La2Ir4AsP3 (P-4m2, tetragonal); r2SCAN; bulk modulus K: 182 GPa
LaRh6Ge4 (P-6m2, hexagonal); r2SCAN; bulk modulus K: 190 GPa
Sc3CuAu2Zn3 (P-62m, hexagonal); r2SCAN; bulk modulus K: 107 GPa
chalcopyrite CuBS2; r2SCAN; bulk modulus K: 123 GPa